When gaseous TaF4(NHtBu)⁻ (doublet, anion of: (tert-butylamido)tetrafluorotantalum) is calculated with ωB97X-D3(BJ), the minimum Ta–F distance between central atom and ligand is 1.927 Å, the longest Ta–F distance from the central atom to a ligand is 2.007 Å, the Ta-N internuclear distance is 1.987 Å, the smallest ∠(F–Ta–F) is 87 °, the maximum F-Ta-F angle is 175 ° and the F-Ta-N bond angle (min.) is 83 °.
When gaseous TaF5(NCMe) (name: (acetonitrile)pentafluorotantalum) is calculated with ωB97X-D3(BJ), the minimum Ta–F distance between central atom and ligand is 1.853 Å, the longest Ta–F distance from the central atom to a ligand is 1.887 Å, the Ta-N internuclear distance is 2.304 Å, the smallest ∠(F–Ta–F) is 89 °, the maximum F-Ta-F angle is 164 ° and the F-Ta-N bond angle (min.) is 82 °.
When gaseous TaF4(NHtBu)⁺ (doublet, cation of: (tert-butylamido)tetrafluorotantalum) is calculated with ωB97X-D3(BJ) (remark: the ion is at best metastable), the minimum Ta–F distance between central atom and ligand is 1.815 Å, the longest Ta–F distance from the central atom to a ligand is 1.862 Å, the Ta-N internuclear distance is 2.171 Å, the smallest ∠(F–Ta–F) is 95 °, the maximum F-Ta-F angle is 156 ° and the F-Ta-N bond angle (min.) is 79 °.
When gaseous TaF4I is calculated with PBE0-D3(BJ), the shortest Ta-F bond length (center to ligand) is 1.841 Å, the longest Ta-F bond length, centre to ligand is 1.871 Å, the R(Ta-I), central atom-ligand is 2.630 Å, the IAO atomic charge at the Ta center is 1.97 e and the QTAIM atomic charge q(Ta) at the central atom is 3.00 e.
We ran PBE0-D3(BJ) on gaseous TaF3Cl2 and found that its shortest Ta-F bond length (center to ligand) is 1.840 Å, its longest Ta-F bond length, centre to ligand is 1.871 Å, its R(Ta-Cl), central atom-ligand is 2.264 Å, its IAO atomic charge at the Ta center is 1.87 e and its QTAIM atomic charge q(Ta) at the central atom is 2.99 e.
We ran PBE0-D3(BJ) on gaseous TaF4(NEtMe) and found that its shortest Ta-F bond length (center to ligand) is 1.869 Å, its longest Ta-F bond length, centre to ligand is 1.888 Å, its R(Ta-N), central atom-ligand is 1.919 Å, its IAO atomic charge at the Ta center is 2.08 e and its QTAIM atomic charge q(Ta) at the central atom is 3.10 e.
When gaseous TaF5(NHMe2)⁺ (doublet, in loosely held pieces, cation of: (dimethylamine)pentafluorotantalum) is calculated with ωB97X-D3(BJ), the shortest d(Ta–F) is 1.841 Å and the Ta-N internuclear distance is 4.675 Å.
When gaseous TaF5(OMe2)⁺ (doublet, in loosely held pieces, cation of: (dimethyl ether)pentafluorotantalum) is calculated with ωB97X-D3(BJ), the shortest d(Ta–F) is 1.836 Å and the Ta-O internuclear distance is 4.534 Å.